Simulation summary

Ti3Ni2Si4 (space group C2/m, No. 12), point defect Ag_Ni, substitution level 1/8; PET-OMat-S (machine-learned potential); substitution energy: 2.26 eV
SrScPO (space group Pmc21), S substituting for O, 1 in 8; r²SCAN+D3(BJ); substitution energy: 2.83 eV
TaMoRu3Pt3 (space group P-6m2), Co substituting for Pt, 1 in 9; hybrid DFT (HSE06); substitution energy: 1.32 eV
Sc2Ir (space group Fd-3m, No. 227), point defect W_Sc (6-fold site), substitution level 1/16; PET-MAD-S 1.6 (machine-learned potential); substitution energy: 0.96 eV
ZrInSb2 (space group Amm2, No. 38), point defect Ti_Zr, substitution level 1/6; DFT (LDA) (remark: doubtful: it includes the strain energy of another functional's geometry); substitution energy: 0.98 eV
hcp ruthenium (space group P6_3/mmc, No. 194), point defect Mg_Ru, substitution level 1/36; DFT (r2SCAN); substitution energy: 0.75 eV
NbWS2Te2, point defect Cl_S (next to 2 Nb and 1 W) in a sheet, substitution level 1/12; DFT (r2SCAN) (remark: doubtful: the cells may differ in a second way, such as a distortion that only some of them made, so their differences needn't come from the stated change); substitution energy: -0.19 eV
Sr2CaPt7Al2 (space group C2/m), Ge substituting for Al, 1 in 6; r²SCAN+SOC (remark: doubtful: it includes the strain energy of another functional's geometry); substitution energy: 1.00 eV
CsCl-type cobalt monosilicide, point defect Zn_Co, substitution level 1/16; DFT (LDA) (remark: doubtful); substitution energy: 2.74 eV
SrMgPt2Zn (space group I-4m2, No. 119), point defect Y_Sr, substitution level 1/5; MS-B86bl (remark: doubtful: it includes the strain energy of another functional's geometry); substitution energy: -0.70 eV
Cu2ZnSiS4 (space group Pmn21), Ga substituting for Cu, 1 in 8; SG4 (remark: doubtful: it includes the strain energy of another functional's geometry); substitution energy: 1.42 eV
W2Si (space group Fddd, No. 70), point defect Ga_Si, substitution level 1/12; DFT (LDA) (remark: doubtful: it includes the strain energy of another functional's geometry); substitution energy: 1.35 eV
Hf2NbSb (space group P4/mmm, No. 123), point defect Ti_Nb, substitution level 1/8; BLYP (remark: doubtful: it includes the strain energy of another functional's geometry); substitution energy: 0.06 eV
SrZn2Al6 (space group P4/mmm), K substituting for Sr, 1 in 4; WC (remark: doubtful: it includes the strain energy of another functional's geometry); substitution energy: 1.62 eV
SnAsTe3, Al substituting for As in a sheet, 1 in 7; DFT (LDA) (remark: doubtful: it includes the strain energy of another functional's geometry); substitution energy: -1.13 eV
Cs2In2As2O (space group C2/m, No. 12), point defect S_As, substitution level 1/8; DFT (PBEsol) (remark: doubtful: the k-mesh, or the interpolation on it, may be too coarse); substitution energy: -0.57 eV
copper indium telluride (space group I-42d, No. 122), point defect Rh_Cu, substitution level 1/8; PET-OMat-S+D3(BJ) (machine-learned potential); substitution energy: 0.84 eV
Ta6Ga5 (space group P6_3/mmc, No. 194), point defect Cd_Ga (next to 8 Ta), substitution level 1/20; DFT (r2SCAN); substitution energy: 1.88 eV
CdZnTe2 (space group P3m1), Hg substituting for Zn, 1 in 9; SevenNet-l3i5 (machine-learned potential); substitution energy: 0.56 eV
Co3Ni (space group P63/mmc), W substituting for Ni, 1 in 6; MS0 (remark: doubtful: it includes the strain energy of another functional's geometry); substitution energy: 1.07 eV
6R-tantalum disulfide, point defect Si_S (site 3 of 4), substitution level 1/16; r²SCAN+D3(BJ)+SOC (remark: doubtful: it includes the strain energy of another functional's geometry); substitution energy: 4.17 eV
LaPS (space group Pnma, No. 62), point defect Sb_P, substitution level 1/8; PBEsol+D3 (remark: doubtful: it includes the strain energy of another functional's geometry); substitution energy: 0.55 eV
WAlO4 (space group C2/m), Ta substituting for Al, 1 in 6; vdW-DF3-opt2 (remark: doubtful: it includes the strain energy of another functional's geometry); substitution energy: 1.71 eV
B13C2 (space group R-3m, No. 166), point defect O_B (next to 5 B and 1 C), substitution level 1/52; DFT (LDA) (remark: doubtful: it includes the strain energy of another functional's geometry); substitution energy: -0.25 eV